With DFT (r2SCAN), we obtain for monoclinic Zr₄Zn₂O in C2/m a modulus of elasticity in shear of 72 GPa and a Young's modulus (Y) of 182 GPa.
With r²SCAN+rVV10, we obtain for tetragonal CuMg₂InSe₄ in I4̄2m a modulus of elasticity in shear of 19 GPa and a Young's modulus (Y) of 51 GPa.